First-principles data

Within r2SCAN, a neutral Mo vacancy in NbW5Mo4 (P4/mmm) (site 2g at 0 0 0.2, Mo-rich) (remark: ends as W on Mo's site beside a vacancy of W) is found to have a unrelaxed formation energy of 4.18 eV and a change of net moment of 0.0 μB.
A neutral vacancy on the gallium sublattice (VGa) in B2 GaCo (Pm-3m, cubic) (Ga-rich conditions) was studied in r2SCAN (remark: ends as Co on Ga's site beside a vacancy of Co), where its unrelaxed formation energy equals 2.52 eV and its change of net moment equals 2.7 μB.
Within r2SCAN, a neutral Sr vacancy in Sr4RhO6 (R-3c) (site 6a at 0 0 0.25, Sr-rich) is found to have a unrelaxed formation energy of 6.85 eV and a change of net moment of 2 μB.
Within r2SCAN+rVV10, a neutral vacancy on the sulfur sublattice (VS) in HfS3 (P2_1/m, monoclinic) (in the sulfur-rich limit, 2e position at fractional coordinates 0.03, 0.25, 0.83) is found to have a unrelaxed formation energy of 1.29 eV and a change of net moment of 0.0 μB.
A neutral vacancy on the oxygen sublattice (VO) in AlFeCa2PO3 (P4/nmm, tetragonal) (Wyckoff position 4f at (0.75, 0.25, 0.29), in the O-rich limit) was studied in r2SCAN, where its unrelaxed formation energy equals 6.62 eV and its change of net moment equals 0.1 μB.
Within r2SCAN, a neutral vacancy on the niobium sublattice (VNb) in RhNb (P4/mmm, tetragonal) (Nb-rich conditions) is found to have a unrelaxed formation energy of 2.85 eV and a change of net moment of 0.0 μB.
A neutral vacancy on the barium sublattice (VBa) in ordered Ba0.2Sr0.8O (C2/m, monoclinic) (Ba-rich conditions) was studied in r2SCAN, where its unrelaxed formation energy equals 8.83 eV.
Within r2SCAN, a neutral vacancy on the barium sublattice (VBa) in Mo3BaSe3 (P6_3/m, hexagonal) (Ba-rich conditions) is found to have a unrelaxed formation energy of 2.37 eV and a change of net moment of 0.0 μB.
A neutral O vacancy in Ca3Zn3Te2O12 (Ia-3d) (O-rich) was studied in r2SCAN, where its unrelaxed formation energy equals 4.33 eV and its change of net moment equals 0.0 μB.
Within r2SCAN, a neutral vacancy on the arsenic sublattice (v_As) in Sc2VO8As (I-4m2, tetragonal) (As-rich conditions) is found to have a unrelaxed formation energy of 12.80 eV and a change of net moment of 1 μB.
A neutral vacancy on the copper sublattice (VCu) in SnCuY3S7 (P6_3, hexagonal) (Cu-rich conditions) was studied in r2SCAN, where its unrelaxed formation energy equals 1.65 eV.
A neutral vacancy on the tellurium sublattice (VTe) in TiCu2Te3 (C2/m, monoclinic) (Te-rich chemical potentials, position 4i, (x, y, z) = (0.42, 0, 0.64)) was studied in r2SCAN, where its unrelaxed formation energy equals 3.20 eV.
A neutral vacancy on the lanthanum sublattice (VLa) in Y3LaS6 (P2_1/m, monoclinic) (La-rich conditions) was studied in r2SCAN, where its unrelaxed formation energy equals 10.06 eV.
A neutral vacancy on the silicon sublattice (VSi) in Ni2Sc2Si3 (Cmcm, orthorhombic) (8f site at (0, 0.43, 0.07), Si-rich conditions) was studied in r2SCAN, where its unrelaxed formation energy equals 2.45 eV and its change of net moment equals 0.0 μB.
Within r2SCAN, a neutral vacancy on the boron sublattice (VB) in MgB4 (Pnma, orthorhombic) (8d (0.13, 0.06, 0.44), B-rich chemical potentials) is found to have a unrelaxed formation energy of 3.25 eV.
Within r2SCAN, a neutral Y vacancy in YFe2Si2 (I4/mmm) (Y-rich) is found to have a unrelaxed formation energy of 4.79 eV and a change of net moment of -1.5 μB.